Simulation summary

YIrGe (Pnma); G0W0 from HSE06 with spin-orbit coupling; inversion energy by G0W0 (negative if inverted): 0.32 eV; margin of the class by G0W0: 0.32 eV
Lu2SiI2 (R-3m); G0W0 from HSE06 with spin-orbit coupling; inversion energy by G0W0 (negative if inverted): 1.12 eV; margin of the class by G0W0: 1.12 eV
CaNb2N3 (P6_3/mcm); G0W0 from HSE06 with spin-orbit coupling; inversion energy by G0W0 (negative if inverted): -0.62 eV; margin of the class by G0W0: 0.13 eV
CdIn4P4Se (R3m); G0W0 from HSE06 with spin-orbit coupling; inversion energy by G0W0 (negative if inverted): 1.39 eV
Sc2OsPt (Fm-3m); G0W0 from HSE06 with spin-orbit coupling; inversion energy by G0W0 (negative if inverted): -0.82 eV; margin of the class by G0W0: 0.25 eV